Computed values

Formula & Case & Functional & Remark & Orders of magnitude by which uptake on Mo(110) is faster than on Si$_3$N$_4$ at 150 °C & Orders of magnitude by which uptake on Mo(110) is faster than on Si$_3$N$_4$ at 250 °C & Orders of magnitude by which uptake on Mo(110) is faster than on Si$_3$N$_4$ at 350 °C \\
\hline
bare Mo(110) versus amorphous Si3N4 with 4.3 NH2 and 4.3 NH per nm² & initial uptake of tricarbonyl(cycloheptatriene)molybdenum after the inhibitor (dimethylamino)trimethylsilane (100 Pa; a full layer wherever it stays), precursor at 10 Pa & transition-state theory on optB88-vdW//r2SCAN+rVV10 (no better than guessing on published processes) & r2SCAN+rVV10 missed its lab check on sticking probabilities; first steps on ideal surfaces, not a film's selectivity; one patch of a glass that a learned potential made; the slab has a lower form; this approach missed its lab check on selectivity; uptake on Mo(110) is rough & 7.2 & 5.4 & 4.1 \\